AlIn2P2As [I-4m2] / GFN1-xTB (tight binding) / bulk modulus B0 66 GPa
ZnNb2Zr2 [I4/mmm] / GGA-PBEsol / bulk modulus B0 129 GPa
Ni2TaMg [P4/mmm] / GGA-PBEsol / bulk modulus B0 116 GPa
Li2NaRbSe2 [P4mm] / GGA-PBEsol / bulk modulus B0 21 GPa
Co2MnLu2 [Immm] / r²SCAN (remark: doubtful) / bulk modulus B0 91 GPa
NiAg4 [I4/m] / GGA-PBEsol / bulk modulus B0 135 GPa
Hf2BSe [R3m] / GGA-PBEsol / bulk modulus B0 147 GPa
Al2Ge2O7 [C2/m] / GGA-PBEsol / bulk modulus B0 170 GPa
RbSrBi [P4/nmm] / PET-OMat-S (machine-learned potential) / bulk modulus B0 13 GPa
SnCu2Br6 [R-3] / PET-MAD-S 1.6+D3(BJ) (machine-learned potential) / bulk modulus B0 17 GPa
ordered PbS0.75Se0.25 [C2/m] / r²SCAN / bulk modulus B0 56 GPa
SbGaSO6 [P312] / GGA-PBEsol / bulk modulus B0 166 GPa
Al2Ga2N3P [Cmm2] / PET-OMAD-S (machine-learned potential) / bulk modulus B0 148 GPa
Hg6Se4TeS [Cm] / GGA-PBEsol / bulk modulus B0 50 GPa
VZrP [I4/mmm] / GGA-PBEsol / bulk modulus B0 187 GPa
Rh5Cr [Cmmm] / r²SCAN / bulk modulus B0 241 GPa